Calculated properties

RbHoS2 (R-3m), holes
functional: r²SCAN + spin-orbit coupling
Seebeck coefficient α for a doping density of 1e+18/cm³ at 900 K: 712 μV K⁻¹
Seebeck coefficient α for a doping density of 1e+19/cm³ at 900 K: 514 μV K⁻¹
Seebeck coefficient α for a doping density of 1e+20/cm³ at 900 K: 321 μV K⁻¹
Seebeck coefficient α for a doping density of 1e+21/cm³ at 900 K: 158 μV K⁻¹

monoclinic FHfN (P2_1/c, monoclinic), 300 K
functional: r²SCAN
median velocity of phonons carrying heat along the best-conducting direction: 2.7 km/s
κ-weighted median phonon lifetime for transport along the most conductive direction: 3.0 ps

monoclinic MnS2Se2TiV (Cm, monoclinic)
functional: r²SCAN and PBEsol+U
remark: signs depend on the cell's orientation
piezo coefficient d11: 4.2 pC/N
piezo coefficient d12: -0.7 pC/N
piezo coefficient d13: -6.1 pC/N
piezo coefficient d15: -4.5 pC/N
piezo coefficient d24: -3.3 pC/N
piezo coefficient d26: 0.7 pC/N

Ba8CaB6N12 (Pm-3m)
functional: r²SCAN
remark: has imaginary modes
clamped-ion dielectric permittivity ε(∞): 4.14
phonon contribution to the static permittivity: 14.3
index of refraction: 2.04
optical anisotropy Δn: 0.000
reflectance R (hν < E_g): 0.116
clamped-ion polarisability: 60.6 Å³ per formula unit

trigonal S6Sn2Te (P-31m, trigonal)
functional: r²SCAN+rVV10
remark: without LO-TO splitting
ω_max(Γ): 335 1/cm

monoclinic Ba3CaS6Sr2 (C2/m, monoclinic)
functional: r²SCAN and r²SCAN+rVV10
static dielectric constant ε_0: 11.8

rock-salt YSb (Fm-3m)
functional: r²SCAN+rVV10
per-axis rms displacement of Y atoms from equilibrium at 0 K: 0.040 angstrom
per-axis rms displacement of Sb atoms from equilibrium at 0 K: 0.036 angstrom

NiAs-type cobalt monoantimonide
functional: r²SCAN
rms thermal displacement of Co atoms parallel to c at 298 K: 0.067 angstrom
√⟨u_⊥c²⟩ of Co at 298 K: 0.078 angstrom
rms thermal displacement of Sb atoms parallel to c at 298 K: 0.076 angstrom
√⟨u_⊥c²⟩ of Sb at 298 K: 0.068 angstrom